First-principles data

Formula & System & Functional & Remark & Result \\
\hline
gas-phase reaction ScBr3 → ScBr2 + Br & - & PBE0-D3(BJ) & not checked against measurements & ΔH$_{rxn}$ at 298 K 422.6 kJ mol⁻¹; reaction entropy change, ΔS$_{r}$, at 298 K and 1 bar 138 J/(mol K) \\
the gas-phase reaction Zn(C2H5)Br → ZnHBr + C2H4 & - & optB88-vdW//PBE0-D3(BJ) & not checked against measurements & ΔH$_{rxn}$ at 298 K 100.9 kJ mol⁻¹ \\
silyl-transfer reaction ZrCl$_{4}$ + Si$_{2}$H$_{6}$ → Zr(SiH$_{3}$)Cl$_{3}$ + SiH$_{3}$Cl in the gas phase & - & CCSD(T)//ωB97X-D3(BJ) & not checked against measurements & heat of reaction ΔH at 298 K 111.3 kJ mol⁻¹ \\
gas-phase reaction HCl + cyclo[OSiH2OSiH2] → HOSiH2OSiH2Cl & second reactant: a molecular model of a siloxane ring of two Si; surface modeled: silica & PBE0-D3(BJ)//ωB97X-D3(BJ) & not checked against measurements & heat of reaction ΔH at 298 K -123.6 kJ mol⁻¹ \\